{"formula": "amorphous SiO2 with 4.1 OH per nm²", "case": "methoxo(methyl)bis(methylcyclopentadienyl)hafnium adsorbed on a full inhibitor layer of (dimethylamino)trimethylsilane (bound by SiMe3(NMe2) + H* → SiC3H9* + C2H7N; 2.8 per nm²), less one molecule per cell,, 1.45 nm² cell", "xc": "ωB97M-V//r²SCAN+rVV10", "remark": "not checked against measurements; one patch of a glass that a learned potential made; the slab has a lower form", "molecular adsorption energy (negative if bound) [eV]": -1.13}
{"formula": "model 3 of the SiO2/Si(001) interface", "case": "added N atom (bonded to 3 Si at 1.76 to 1.85 Å; 1.1 Å into the Si from the interface) at a Si dangling bond (backed by three Si, a centre of the Pb family) with N in place of the Si (charge 0; 1.1 Å into the Si from the interface) in a stack", "xc": "hybrid DFT (HSE06)", "remark": "one small model of the interface", "intrinsic-atomic-orbital (IAO) charge of N (ground state) [e]": -1.01}
{"formula": "Sn–O hydrolysis (cluster: Sn(OH)3-OSn(OH)3, model for: SnO2, reagent and solvent: water)", "case": "3 extra explicit H2O, pure water, hydrolysis reaction", "xc": "B3LYP-D4/C-PCM", "remark": "this method missed its lab check; the metal has fewer neighbors than in many solids, so may react far more easily than its film; the metal may hold too few waters; ωB97M-V's barriers on metals are below measured ones; forms with a further bridge, which can be much lower, were left out", "Gibbs energy rise at 25 °C (between the two points that set ωB97M-V's barrier) [kJ/mol]": 43.5}
{"formula": "interstitial hydrogen in amorphous indium gallium oxide (In:Ga = 1:5)", "case": "realization no. 3 of the 180-atom cell", "xc": "HISS", "remark": "a learned potential made the glass; not checked against measurements", "transition level below conduction band (+1/-1, between each charge's most stable site, counting only the hydride at -1) [eV]": -0.55, "transition level below conduction band (+1/-1, between each charge's most stable site) [eV]": -0.41}
{"formula": "beta-silicon carbide", "case": "K-for-Si substitution (K_{Si}), net charge: +1, number of unpaired electrons: 2", "xc": "hybrid DFT (HSE06)", "on-site force constant of K (softest direction) [eV/Å²]": 9.4, "on-site force constant of K (intermediate direction) [eV/Å²]": 9.4, "on-site force constant of K (stiffest direction) [eV/Å²]": 9.8}
{"formula": "amorphous InGaZnO4 (cooled at 3 K/ps)", "case": "In atom (neighbours O at 2.15, 2.25, 2.26, 2.39 and 2.45 Å; nearest metal Ga at 3.10 Å; 1.84 Å from the defect) with the most spin in its sphere at an O vacancy (charge +1; the missing O was bonded to 3 In; nearest metals In at 1.8 Å, In at 2.3 Å, In at 2.4 Å, Ga at 2.9 Å and Ga at 3.5 Å)", "xc": "LAK on r²SCAN geometries", "remark": "not checked against measurements; a learned potential made the glass; it may ionize in a larger cell; the isotropic part lacks core polarization; this form is never the stable one in HSE06", "isotropic ¹¹⁵In hyperfine coupling [MHz]": 4376, "principal ¹¹⁵In hyperfine value (smallest in size) [MHz]": 4312, "principal ¹¹⁵In hyperfine value (middle in size) [MHz]": 4315, "principal ¹¹⁵In hyperfine value (largest in size) [MHz]": 4501}
{"formula": "aminated monoclinic HfO2(001), with 3.8 bridging NH2 and 3.8 bridging OH per nm²", "case": "surface O atom (bonded to H and 2 Hf; donating an H bond to O; 0.9 Å below the surface's top heavy atom; one of 4 alike)", "xc": "HSE06 ΔSCF on r²SCAN+rVV10 geometries", "remark": "its lab check passed, but had no case like this; the surface is metastable, as it has a lower form", "core-level O 1s binding energy (from the vacuum level, calibrated to one measured line) [eV]": 535.72, "core-level O 1s binding-energy shift (relative to the substrate's own line) [eV]": 1.02}
{"formula": "B(OH)2–NHSiH3 + H2O (aqueous B–N cleavage assisted by H3PO4, SiBN cluster model)", "case": "3 extra explicit H2O, [etchant] = 1 M, associative pathway", "xc": "ωB97M-V/SMD//B3LYP-D4", "remark": "this method missed its lab check", "Gibbs energy barrier at 25 °C (largest rise from the reactants or any minimum reached first) [kJ/mol]": 60.7, "log10 of the Eyring rate per bond in s⁻¹ (25 °C, 1 mol/L of etchant)": 2.2, "log10 of the second-order Eyring rate constant per bond in L mol⁻¹ s⁻¹ (25 °C, dilute limit)": 2.2}